Task: estimate the r2SCAN result for tetragonal ordered In0.2Al0.8Sb in I-4m2, No. 119 (biaxially strained by -2.4% in the (001) plane) (remark: without LO-TO splitting).
Answer: top zone-centre optical mode 348 1/cm